First-principles data

formula  symmetry  system  theory  remark  result  observed
Bi2SSe2  R-3m  -  r2SCAN+D3(BJ)  -  mean atomic volume 28.0 Å³/atom  -
CdBe2S2Se  Imm2  -  r2SCAN+D4  -  mean atomic volume 18.1 Å³/atom  -
Mn2Ni3Ag  P4/mmm  -  MS1  -  DOS near EF (about ±0.2 eV) 0.374 states/eV per atom; near-EF spin polarization -11.33 %; largest atomic spin magnetic moment 3.656 μB  -
Rb2NaRhF6  Fm-3m  -  HSE  -  computed minimum direct band gap 4.516 eV  -
Cu3N (copper(I) nitride)  Pm-3m  (110)-plane biaxial strain: +0.8%  MACE-MPA-0 (machine-learned potential)  -  lowest optical-branch frequency at the BZ center (negative for an imaginary mode) 86.56 cm⁻¹  -
Ni2VSi3  P-4m2  -  r2SCAN+rVV10  -  DOS near EF (about ±0.4 eV) 0.587 states/eV per atom  -
LiTiRhPb  F-43m  -  PET-OMAD-S (machine-learned potential)  -  shear modulus (VRH average) 39.39 GPa; Young's modulus (Voigt–Reuss–Hill average) 107.0 GPa; stiffness matrix element C11 158.2 GPa; stiffness matrix element C12 109.3 GPa; stiffness matrix element C44 54.17 GPa; Poisson's ratio (Voigt–Reuss–Hill average) 0.358  -
SnSi7C2Ge6  Imm2  -  SG4  -  formation enthalpy 0.32 eV atom⁻¹  -
Sc2SnSe4  C2/m  -  HISS+SOC  -  computed electronic band gap 0.85 eV  -
Na2LiWO3F3  R3  -  PET-OMAD-S (machine-learned potential)  -  shear modulus (VRH average) 23.91 GPa; Young's modulus (Voigt–Reuss–Hill average) 61.62 GPa; stiffness matrix element C11 84.24 GPa; stiffness matrix element C12 31.66 GPa; stiffness matrix element C13 30.52 GPa; stiffness matrix element C33 82.75 GPa  -
Au2Zn  Cmc21  -  HSE  -  computed electronic band gap 0.00 eV  -
CaCo2O6  P-31m  +2.25% uniaxial strain along [11-20]  optB86b-vdW  -  computed electronic band gap 0.00 eV  -
PbZn3TeS3  Pm  -  BEEF-vdW  -  computed electronic band gap 1.32 eV  -
Ti2GaAl3  Cmmm  -  TPSS  doubtful: it includes the strain energy of another functional's geometry  formation enthalpy -0.46 eV atom⁻¹  -
RuNi2Ge4  R-3m  -  LDA  -  DOS near EF (about ±0.2 eV) 0.487 states/eV per atom  -
Ti4Ga3  P6/mmm  -  HSE  -  mean atomic volume 15.6 Å³/atom  -
Be2HgZnTe4  P3m1  -  PBEsol+U  -  stiffness matrix element C13 29.40 GPa; stiffness matrix element C33 116.8 GPa; stiffness matrix element C44 19.44 GPa; Poisson's ratio (Voigt–Reuss–Hill average) 0.294; longitudinal acoustic velocity (polycrystalline average) 3.646 km/s; S-wave velocity of the polycrystalline material 1.970 km/s  -
V4C3  C2/m  -  HSE  -  DOS near EF (about ±0.2 eV) 0.396 states/eV per atom; shear modulus (VRH average) 148.0 GPa; Young's modulus (Voigt–Reuss–Hill average) 374.4 GPa; Poisson's ratio (Voigt–Reuss–Hill average) 0.265; longitudinal acoustic velocity (polycrystalline average) 8.861 km/s; S-wave velocity of the polycrystalline material 5.012 km/s  -
CsMnSe2  I-4m2  -  BEEF-vdW  -  mean atomic volume 32.0 Å³/atom  -
Ir3P3I5Cl  P31m  -  MACE-MPA-0+D3(BJ) (machine-learned potential)  -  shear modulus (VRH average) 20.92 GPa; Young's modulus (Voigt–Reuss–Hill average) 55.18 GPa; stiffness matrix element C11 120.1 GPa; stiffness matrix element C12 47.96 GPa; stiffness matrix element C13 20.07 GPa; stiffness matrix element C33 68.66 GPa  -
Y3CoNi2  P4/mmm  -  MACE-MPA-0 (machine-learned potential)  -  K0 83 GPa  -
ScZrInGa  P4mm  -  TPSS  -  DOS near EF (about ±0.2 eV) 0.953 states/eV per atom  -
4H-silicon carbide  -  (10-10)-plane biaxial strain: -1.5%  AM05  -  computed minimum direct band gap 3.204 eV  unstrained SiC (cubic, F-43m): smallest direct gap 6.0 eV (300 K)
AgPtCuAl  Pmmm  -  optB88-vdW  without LO-TO splitting  highest optical phonon frequency at Γ 245 cm⁻¹  -
La2Pd2PBiO2  P4mm  -  GGA-PBEsol  -  formation enthalpy -1.87 eV atom⁻¹  -
BaZnAgSnGe  Imm2  -  GGA-PBEsol  -  lowest optical-branch frequency at the BZ center (negative for an imaginary mode) 15.63 cm⁻¹  -
Al2SeSBr2  P-1  -  r2SCAN+D4  -  formation enthalpy -1.30 eV atom⁻¹  -
LiNbO2  P63/mmc  +3% uniaxial strain along [11-20]  MN12-SX  -  computed electronic band gap 2.20 eV  -
Pb4F4I3Br  I4mm  -  rVV10  -  K0 28 GPa  -
Ag2SnSTe2  P3m1  -  r²SCAN  without LO-TO splitting  highest optical phonon frequency at Γ 197 cm⁻¹  -
Cs2YLuS4  P-3m1  -  LDA  -  formation enthalpy -2.00 eV atom⁻¹  -
WB2  R-3m  -  revTPSS  -  DOS near EF (about ±0.2 eV) 0.296 states/eV per atom  -